Zn3AgRh2 (#65); DFT (r2SCAN); volume per atom: 13.9 Å³/atom
GaCaSrSi (#38), Sc_Ca defect, 1 out of 7; DFT (LDA) (remark: doubtful: it includes the strain energy of another functional's geometry); substitutional energy: 0.33 eV